Simulation summary

Compound; Space group; Method; Result
BiBeHBO₄(OH); P1; r2SCAN+rVV10; energy of formation -1.9 eV/atom
Cs₂BrClF₂; Cmcm; r²SCAN; "density 3.88 g/cm³; energy above competing phases 11 meV/atom; cohesive energy 2.96 eV/atom"
Ra₂PtGa; R3m; r²SCAN; energy of formation -0.6 eV/atom
Li2PtH2; I4/mmm; r2SCAN+D4; volume 10 Å³/atom
RbB₃O₅; C2; r²SCAN; net moment 0.0 μB/atom
Na₃AgBr₄; Pm-3m; r²SCAN; electronic permittivity 3.37
B₂AsP; R3m; r²SCAN; net moment 0.0 μB/atom
tetragonal double perovskite Sr₂GaSbO₆; -; r²SCAN; "hole mass in the heaviest direction 2.62 mₑ; holes' distance to the next band at their edge 0.00 eV; electrons' least distance to the next band, among the states near their edge 3.89 eV; holes' least distance to the next band, among the states near their edge 0.00 eV"